First-principles data

crystal; symmetry; case; method; share of antisites at 1000 K by a learned potential's cluster expansion [%]; ordering energy by a learned potential's cluster expansion [meV per atom]
AcRu2Ge2; I4/mmm; pair: Ge Ru; PET-MAD, in a cluster expansion on structures that the potential relaxed and DFT didn't; 0.0; 389